Relaxed structures from a DFT study of the 180° domain wall on (010) in polar orthorhombic (Pca21) Hf0.833Y0.083Nb0.083O2

They can include metastable forms and reference structures, such as a clean host or a free molecule. Learned potentials proposed many of the starting structures, and made any amorphous part.

The alloy with the wall at one place (Hf60Nb6O144Y6), relaxed in r2SCAN+rVV10:
216
Lattice="5.0582 5.2453 0 -5.0582 5.2453 0 0.1813 -0.285 45.547" pbc="T T T"
O -1.206 6.897 0.028
O 1.452 3.592 0.235
O 1.363 8.85 0.2
Hf -2.39 5.168 1.187
Hf 2.672 5.166 1.203
Hf 0.251 2.288 1.314
Hf 0.277 7.515 1.352
O 4.47 5.696 1.996
O -0.554 5.642 2.126
O 1.918 6.783 2.33
O -3.117 6.862 2.34
O -3.109 4.159 2.763
O -0.839 8.327 2.777
O -0.642 3.105 2.853
O 1.908 4.207 2.901
Hf 0.117 4.893 3.884
Y 0.116 10.153 3.867
Hf -2.406 2.574 3.963
Nb -2.462 7.837 3.994
O -1.117 6.512 4.76
O 1.371 6.221 4.928
O -3.644 6.468 4.854
O -1.186 1.226 4.965
O -1.079 3.803 5.189
O 1.375 8.816 5.25
O 1.398 3.668 5.266
O -1.24 8.97 5.31
Hf 0.093 2.285 6.28
Y -2.409 5.189 6.313
Hf 2.645 5.229 6.294
Hf 0.117 7.511 6.267
O 4.484 5.745 7.259
O -0.474 5.803 7.277
O -3.225 7.048 7.341
O 1.969 7.008 7.276
O -0.667 3.192 7.944
O 1.943 4.398 8.008
O -0.613 8.383 7.983
O -3.184 4.342 8.131
Hf -2.444 2.617 8.985
Hf 0.114 4.893 8.963
Hf -2.43 7.842 8.958
Hf 0.099 10.134 8.97
O -1.164 1.234 9.965
O -3.709 6.259 10.016
O 1.354 6.274 10.02
O -1.18 6.457 9.966
O 1.361 3.616 10.312
O -1.153 3.851 10.35
O 1.365 8.872 10.436
O -1.164 9.088 10.354
Hf 0.082 2.277 11.32
Hf -2.444 5.196 11.314
Hf 2.63 5.192 11.301
Hf 0.062 7.529 11.313
O -0.702 5.817 12.381
O 4.357 5.784 12.357
O -3.268 6.872 12.43
O 1.879 6.967 12.449
O 1.825 4.29 12.882
O -0.748 3.099 12.988
O -3.123 4.308 13.026
O -0.628 8.407 12.977
Nb -2.425 2.536 14.016
Hf 0.156 4.949 13.975
Hf -2.361 7.786 13.983
Hf 0.198 10.225 13.952
O 1.421 6.216 14.999
O 1.334 3.502 15.137
O -1.233 1.461 15.173
O -1.245 4.038 15.168
O 3.862 4.103 15.188
O -3.749 6.214 15.207
O -1.176 6.603 15.243
O 1.349 8.708 15.213
Hf -2.535 5.038 16.433
Hf 2.502 5.072 16.414
Hf -0.007 2.638 16.458
Hf -0.105 7.898 16.507
O 0.8 4.421 17.258
O -4.284 4.455 17.423
O -1.667 3.358 17.525
O 3.316 3.351 17.516
O 0.96 7.037 17.928
O -1.759 6.041 17.966
O 3.408 5.963 17.993
O 0.813 1.806 18.091
Hf 0.03 0.062 19.103
Y 0.011 5.251 19.066
Hf -2.49 7.611 19.148
Hf 2.592 7.619 19.112
O 1.32 3.677 20.107
O 1.271 8.996 20.065
O -1.299 3.862 20.201
O 3.817 3.936 20.158
O 1.268 1.105 20.483
O -1.229 1.29 20.45
O 1.336 6.449 20.511
O -1.294 6.564 20.565
Hf 2.518 5.005 21.445
Hf 0.049 7.911 21.442
Hf 0.015 2.7 21.458
Hf -2.552 4.962 21.458
O 0.766 4.431 22.34
O 0.669 9.711 22.423
O 3.217 3.185 22.604
O -1.754 3.298 22.581
O 0.755 7.125 23.144
O 0.7 1.892 23.247
O 3.253 5.848 23.151
O -2.065 5.901 23.216
Hf -0.003 0.037 24.137
Y -0.052 5.243 24.124
Nb -2.554 7.579 24.147
Hf 2.507 7.576 24.171
O 3.765 3.9 25.123
O 1.219 8.968 25.127
O 1.305 3.601 25.245
O -1.325 3.843 25.258
O 1.221 1.058 25.532
O 3.779 6.477 25.532
O -1.389 6.625 25.507
O 1.251 6.374 25.65
Hf -0.052 2.591 26.514
Hf -2.582 4.926 26.509
Hf 2.534 4.955 26.497
Hf -0.03 7.904 26.498
O -1.861 3.161 27.529
O 3.217 3.208 27.524
O 0.677 9.638 27.505
O 0.648 4.435 27.591
O 0.742 1.761 28.192
O -1.744 5.781 28.165
O 3.247 5.82 28.179
O 0.609 7.018 28.259
Hf -0.016 0.03 29.221
Nb -0.006 5.253 29.179
Hf -2.528 7.564 29.191
Hf 2.501 7.562 29.182
O 1.238 3.692 30.137
O -1.206 3.922 30.124
O 1.33 9.02 30.112
O 3.737 3.943 30.199
O 1.255 6.199 30.427
O -1.299 6.439 30.475
O 1.247 1.101 30.584
O -1.292 1.321 30.557
Hf -2.502 4.947 31.522
Hf 0.038 2.649 31.562
Hf 2.512 4.975 31.564
Y 0.003 7.867 31.57
O -1.761 3.225 32.524
O 0.676 4.44 32.485
O 3.059 3.193 32.623
O -4.224 4.464 32.577
O 3.397 5.807 33.192
O -1.73 5.913 33.226
O 0.941 6.931 33.238
O 0.837 1.822 33.266
Hf 0.116 0.036 34.234
Hf 0.092 5.298 34.233
Hf 2.627 7.555 34.228
Nb -2.435 7.566 34.26
O 1.362 3.638 35.127
O 3.93 3.746 35.068
O -1.154 3.912 35.223
O 1.388 8.971 35.223
O -1.117 1.296 35.533
O 1.406 1.094 35.59
O 1.304 6.374 35.585
O -1.206 6.519 35.574
Hf 0.098 2.638 36.576
Hf -2.415 4.912 36.59
Y 2.653 4.952 36.603
Hf 0.137 7.879 36.574
O -1.757 3.121 37.55
O 0.694 4.35 37.572
O -4.243 4.393 37.577
O -1.631 8.334 37.606
O 0.858 1.766 38.277
O -1.716 5.744 38.309
O 0.865 6.99 38.279
O 3.421 5.813 38.421
Hf 0.142 0.03 39.281
Hf 0.135 5.253 39.252
Hf -2.387 7.537 39.252
Hf 2.671 7.53 39.289
O 1.417 3.684 40.26
O -1.109 3.862 40.257
O 3.959 3.864 40.265
O 1.41 8.92 40.345
O 1.401 6.286 40.649
O -1.116 6.49 40.627
O 1.403 1.051 40.68
O -1.113 1.269 40.704
Hf 0.162 2.629 41.637
Hf -2.348 4.925 41.586
Hf 2.699 4.915 41.575
Hf 0.136 7.828 41.627
O 3.438 3.209 42.624
O -1.602 3.249 42.668
O 0.987 4.34 42.691
O -4.124 4.386 42.787
O -1.614 5.873 43.217
O 3.517 5.85 43.228
O 0.87 1.789 43.339
O 0.915 7.035 43.295
Nb 0.042 0.004 44.219
Hf 0.061 5.227 44.231
Hf -2.363 7.562 44.306
Hf 2.685 7.59 44.349
O 4.011 3.982 45.155
O -1.071 3.903 45.301
O -3.553 5.887 45.423
O -0.999 1.357 45.507
O 1.563 5.912 45.46

The alloy with the wall at one place (Hf60Nb6O144Y6), relaxed in r2SCAN+rVV10:
216
Lattice="5.0582 5.2453 0 -5.0582 5.2453 0 0.1813 -0.285 45.547" pbc="T T T"
O -1.254 6.915 0.037
O 1.409 3.613 0.246
O 1.321 8.871 0.211
Hf -2.441 5.19 1.197
Hf 2.622 5.189 1.212
Hf 0.195 2.314 1.32
Hf 0.224 7.538 1.359
O 4.418 5.722 2.007
O -0.607 5.665 2.137
O 1.865 6.808 2.338
O -3.17 6.888 2.349
O -3.164 4.189 2.779
O -0.894 8.347 2.789
O -0.697 3.125 2.867
O 1.853 4.234 2.916
Hf 0.053 4.913 3.895
Y 0.05 10.173 3.878
Hf -2.469 2.597 3.972
Nb 2.531 2.613 4.001
O -1.186 6.531 4.771
O 1.303 6.244 4.938
O -3.714 6.491 4.862
O 3.803 6.49 4.978
O -1.147 3.823 5.204
O 1.329 3.69 5.278
O 1.306 8.835 5.262
O -1.307 8.991 5.324
Hf 0.023 2.305 6.289
Y -2.482 5.209 6.324
Hf 2.573 5.25 6.305
Hf 0.046 7.529 6.275
O 1.77 1.83 7.341
O -0.538 5.814 7.281
O 4.415 5.761 7.269
O 1.9 7.029 7.285
O -0.737 3.202 7.967
O 1.866 4.422 8.031
O -0.693 8.393 8
O -3.264 4.362 8.148
Hf -2.533 2.638 9.002
Hf 2.533 2.625 8.97
Hf 0.026 4.91 8.977
Hf 0.007 10.142 8.982
O -1.272 6.463 9.949
O -3.801 6.296 9.994
O 1.27 6.306 10.026
O 3.797 6.476 9.973
O 1.272 3.666 10.356
O -1.249 3.844 10.365
O 3.796 3.843 10.374
O 1.268 8.908 10.465
Hf 0.002 2.276 11.314
Hf -2.524 5.234 11.309
Hf 2.545 5.216 11.318
Hf -0.035 7.529 11.311
O -0.672 5.754 12.291
O 4.368 5.753 12.309
O -3.236 6.977 12.333
O 1.879 7.034 12.416
O -0.777 3.114 13.039
O 1.787 4.375 13
O -0.717 8.398 13.005
O -3.175 4.35 13.069
Hf 2.507 2.629 14.009
Hf -0.034 4.908 14.011
Nb 2.503 7.863 14.015
Hf -0.001 10.141 13.989
O 1.265 6.321 14.934
O -1.292 6.481 14.895
O 3.738 6.526 14.932
O -3.829 6.279 14.975
O -1.318 3.836 15.33
O 1.279 8.842 15.307
O 1.238 3.687 15.377
O 3.795 3.866 15.355
Hf -2.555 5.253 16.35
Hf -0.04 7.505 16.348
Hf -0.023 2.279 16.361
Hf 2.521 5.241 16.357
O -0.769 5.775 17.176
O 1.787 1.747 17.347
O 4.365 5.731 17.273
O 1.742 6.938 17.363
O -0.791 3.075 17.996
O 1.964 4.346 18.039
O -3.256 4.361 18.019
O -0.682 8.356 18.061
Y 0.008 4.946 19.016
Hf 2.497 7.849 19.049
Hf -0.019 10.134 19.032
Hf 2.514 2.618 19.056
O 3.79 6.432 19.994
O -1.313 6.533 20.023
O -3.816 6.287 20.065
O 1.312 6.366 20.155
O 3.799 3.854 20.426
O 1.223 8.913 20.371
O 1.299 3.631 20.494
O -1.338 3.759 20.453
Hf -0.05 2.3 21.364
Hf -2.534 5.204 21.352
Hf 2.542 5.217 21.398
Hf -0.033 7.518 21.39
O -0.849 5.816 22.297
O 4.298 5.793 22.411
O 1.733 1.698 22.601
O 1.636 6.813 22.641
O -0.746 3.122 23.041
O -3.299 4.307 22.991
O 2.023 4.259 23.11
O -0.756 8.31 23.14
Y 0.154 5.119 24.039
Hf -2.431 2.614 24.067
Nb 2.577 2.579 24.069
Hf 0.092 10.236 24.053
O -1.283 1.31 25.285
O -1.254 4.034 25.345
O 3.834 4.044 25.305
O -3.819 6.255 25.253
O -1.365 6.697 25.305
O 1.276 8.84 25.284
O 1.368 3.503 25.38
O 1.238 6.335 25.595
Hf -0.114 2.542 26.477
Hf -2.605 5.027 26.501
Hf 2.528 5.032 26.515
Hf -0.045 7.841 26.523
O -1.806 3.212 27.538
O 0.736 9.637 27.538
O 3.273 3.251 27.575
O 0.72 4.435 27.645
O 0.857 1.728 28.079
O -1.635 5.851 28.094
O 3.371 5.921 28.1
O 0.705 7.018 28.248
Hf 0.016 0.038 29.204
Hf 2.547 2.353 29.181
Nb 0.027 5.26 29.173
Hf 2.528 7.614 29.174
O -3.707 3.787 30.133
O -1.19 3.963 30.131
O 1.255 3.688 30.16
O 3.756 3.991 30.204
O 1.277 6.212 30.422
O -1.282 1.36 30.539
O -1.295 6.473 30.462
O 1.248 1.112 30.561
Hf -2.491 4.979 31.522
Hf 0.045 2.666 31.566
Hf 2.527 5.003 31.566
Y 0.014 7.887 31.567
O -1.746 3.257 32.531
O 0.692 4.461 32.493
O 3.081 3.223 32.635
O -4.209 4.486 32.587
O 3.415 5.843 33.187
O -1.715 5.942 33.226
O 0.951 6.954 33.238
O 0.857 1.841 33.263
Hf 0.12 0.059 34.236
Hf 0.095 5.321 34.23
Hf 2.629 7.584 34.227
Nb -2.43 7.594 34.261
O 1.362 3.659 35.133
O 3.931 3.777 35.08
O -3.669 3.748 35.231
O -1.153 3.94 35.232
O -1.121 1.324 35.535
O 1.402 1.116 35.597
O 1.3 6.399 35.588
O -1.21 6.546 35.578
Hf 0.093 2.662 36.579
Hf -2.42 4.936 36.593
Y 2.648 4.977 36.606
Hf 0.131 7.903 36.577
O -1.764 3.144 37.559
O -4.25 4.416 37.587
O 0.688 4.373 37.581
O -1.639 8.358 37.616
O 0.843 1.788 38.285
O -1.73 5.768 38.317
O 0.851 7.013 38.287
O 3.404 5.836 38.429
Hf 0.124 0.052 39.286
Hf 0.117 5.275 39.256
Hf -2.405 7.561 39.255
Hf 2.652 7.554 39.292
O 1.396 3.705 40.269
O -1.129 3.885 40.267
O 3.938 3.887 40.276
O 1.389 8.941 40.355
O -1.141 6.512 40.637
O 1.379 1.073 40.689
O -1.138 1.292 40.714
O 1.377 6.308 40.658
Hf 0.136 2.651 41.644
Hf -2.374 4.946 41.592
Hf 2.673 4.936 41.58
Hf 0.109 7.85 41.633
O 3.411 3.23 42.635
O -1.629 3.273 42.682
O 0.96 4.36 42.704
O -4.154 4.407 42.799
O -1.654 5.895 43.229
O 3.478 5.872 43.238
O 0.831 1.809 43.35
O 0.876 7.054 43.306
Nb 0 0.021 44.226
Hf 0.018 5.243 44.238
Hf 2.655 2.341 44.313
Hf 2.642 7.612 44.355
O 3.969 4.003 45.17
O -1.111 3.922 45.32
O -3.604 5.91 45.437
O -1.048 1.375 45.516
O 1.514 5.933 45.471

The alloy with the wall at one place (Hf60Nb6O144Y6), relaxed in r2SCAN+rVV10:
216
Lattice="5.0582 5.2453 0 -5.0582 5.2453 0 0.1813 -0.285 45.547" pbc="T T T"
O -1.237 6.909 0.033
O 1.414 3.613 0.236
O 1.325 8.871 0.197
Hf -2.428 5.191 1.2
Hf 2.633 5.187 1.216
Hf 0.204 2.319 1.322
Hf 0.236 7.543 1.361
O 4.427 5.729 2.01
O -0.598 5.674 2.141
O 1.876 6.811 2.339
O -3.162 6.892 2.35
O -3.164 4.186 2.771
O -0.889 8.358 2.782
O -0.693 3.135 2.863
O 1.855 4.236 2.912
Hf 0.064 4.922 3.9
Y 0.061 10.182 3.881
Hf -2.46 2.604 3.975
Nb 2.542 2.62 4.004
O -1.173 6.543 4.772
O 1.315 6.253 4.939
O -3.702 6.5 4.864
O 3.815 6.501 4.979
O -1.138 3.834 5.203
O 1.34 3.7 5.278
O 1.318 8.846 5.262
O -1.297 9.002 5.322
Hf 0.034 2.318 6.295
Y -2.469 5.221 6.329
Hf 2.585 5.263 6.309
Hf 0.058 7.543 6.281
O 1.782 1.844 7.342
O -0.526 5.828 7.283
O 4.426 5.776 7.271
O 1.912 7.043 7.286
O -0.728 3.221 7.967
O 1.875 4.437 8.031
O -0.684 8.411 8.001
O -3.257 4.377 8.149
Hf 2.543 2.642 8.975
Hf -2.523 2.655 9.007
Hf 0.037 4.928 8.983
Hf 0.018 10.159 8.989
O -3.789 6.315 9.996
O 1.282 6.326 10.027
O -1.259 6.483 9.951
O 3.81 6.496 9.974
O 1.282 3.687 10.357
O -1.24 3.864 10.366
O 3.805 3.862 10.376
O 1.278 8.929 10.466
Hf 0.013 2.297 11.32
Hf 2.557 5.238 11.323
Hf -2.513 5.256 11.315
Hf -0.024 7.55 11.318
O -0.661 5.777 12.293
O 4.38 5.775 12.311
O -3.223 7.001 12.334
O 1.892 7.059 12.416
O -0.766 3.139 13.041
O 1.796 4.399 13.001
O -0.707 8.423 13.008
O -3.165 4.374 13.071
Nb -2.547 2.642 14.021
Hf 2.516 2.656 14.015
Hf -0.024 4.933 14.017
Hf 0.009 10.167 13.997
O 1.276 6.35 14.93
O -1.281 6.507 14.897
O 3.751 6.552 14.933
O -3.818 6.308 14.977
O -1.31 3.861 15.334
O 1.287 8.874 15.309
O 1.246 3.717 15.38
O 3.803 3.892 15.359
Hf -0.011 2.307 16.368
Hf -2.542 5.287 16.353
Hf 2.531 5.273 16.364
Hf -0.027 7.535 16.355
O -0.749 5.8 17.173
O 1.806 1.783 17.345
O 4.381 5.756 17.272
O 1.77 6.984 17.346
O -0.778 3.099 18.004
O -3.243 4.4 18.028
O 1.969 4.382 18.045
O -0.665 8.384 18.069
Y 0.001 4.971 19.027
Hf -0.011 10.169 19.04
Hf -2.559 2.648 19.052
Hf 2.516 2.658 19.069
O 3.792 6.463 19.984
O -1.317 6.56 20.025
O 1.249 1.091 20.058
O 1.309 6.415 20.099
O 3.804 3.878 20.424
O 1.236 8.976 20.397
O 1.302 3.689 20.513
O -1.337 3.781 20.471
Hf -0.041 2.326 21.368
Hf -2.523 5.254 21.37
Hf 2.556 5.285 21.374
Hf -0.01 7.547 21.38
O -0.751 5.807 22.252
O 4.4 5.772 22.347
O 1.851 1.807 22.529
O 1.766 6.943 22.497
O -0.731 3.105 23.078
O 2.084 4.343 23.143
O -3.235 4.395 23.08
O -0.686 8.346 23.179
Y 0.065 5.003 24.04
Hf -2.492 2.663 24.094
Nb 2.565 2.667 24.074
Hf 0.017 10.205 24.067
O 1.3 1.09 25.064
O -1.209 1.275 25.079
O 1.337 6.395 25.187
O -1.301 6.652 25.172
O 1.399 3.608 25.435
O 3.847 3.959 25.463
O 1.292 8.998 25.452
O -1.241 3.877 25.551
Hf 0.027 2.346 26.424
Hf -2.519 5.276 26.427
Hf 0.053 7.655 26.443
Hf 2.568 5.309 26.452
O 1.758 1.742 27.514
O -0.7 5.843 27.541
O 4.269 5.923 27.541
O 1.776 7.04 27.505
O -0.661 3.255 28.125
O -3.256 4.436 28.082
O 1.706 4.439 28.071
O -0.743 8.506 28.092
Hf -2.415 2.63 29.078
Hf 2.609 2.633 29.096
Nb 0.035 4.996 29.099
Hf 5.127 5.014 29.162
O -1.364 6.477 30.134
O 1.193 6.125 30.187
O -1.351 1.395 30.325
O 1.243 3.52 30.313
O -1.175 4.049 30.345
O 1.347 8.818 30.324
O 3.746 4.079 30.371
O 1.154 0.966 30.471
Hf -0.048 2.491 31.595
Hf -2.581 5.004 31.551
Hf 2.407 5.108 31.604
Y -0.102 7.719 31.576
O -1.667 3.328 32.63
O 0.744 4.277 32.557
O -4.119 4.282 32.715
O 3.176 3.352 32.755
O 3.724 5.986 32.955
O -1.474 6.062 33.019
O 1.258 6.672 32.951
O 1.088 1.689 33.169
Hf 0.134 0.012 34.233
Hf 0.078 5.244 34.158
Nb -2.426 7.617 34.243
Hf 2.625 7.583 34.178
O 1.367 3.586 35.15
O 3.951 3.84 35.155
O -1.132 3.964 35.256
O 1.416 8.914 35.264
O -1.157 1.335 35.467
O 1.246 6.358 35.468
O -1.248 6.563 35.504
O 1.363 1.05 35.61
Hf 0.082 2.617 36.589
Hf -2.428 4.915 36.6
Y 2.611 4.991 36.608
Hf 0.113 7.878 36.57
O -1.744 3.123 37.567
O 0.703 4.322 37.589
O -4.22 4.36 37.615
O -1.631 8.357 37.626
O 0.897 6.95 38.235
O 0.867 1.75 38.28
O -1.694 5.764 38.29
O 3.445 5.831 38.401
Hf 0.136 0.021 39.287
Hf 0.124 5.245 39.252
Hf -2.399 7.545 39.253
Hf 2.661 7.531 39.29
O 1.402 3.677 40.274
O -1.126 3.868 40.266
O 3.942 3.873 40.279
O 1.395 8.907 40.36
O 1.383 6.28 40.641
O -1.132 6.494 40.626
O 1.387 1.044 40.688
O -1.134 1.274 40.707
Hf 0.143 2.627 41.646
Hf -2.365 4.926 41.598
Hf 2.679 4.92 41.587
Hf 0.113 7.827 41.636
O 3.422 3.213 42.637
O -1.615 3.255 42.684
O 0.969 4.34 42.706
O -4.142 4.386 42.804
O -1.633 5.879 43.226
O 3.498 5.853 43.237
O 0.85 1.788 43.345
O 0.899 7.03 43.296
Nb 0.019 0.004 44.234
Hf 0.036 5.226 44.245
Hf 2.665 2.328 44.316
Hf 2.655 7.599 44.358
O 3.978 3.994 45.176
O -1.1 3.913 45.328
O -3.588 5.908 45.44
O -1.03 1.368 45.511
O 1.529 5.932 45.473
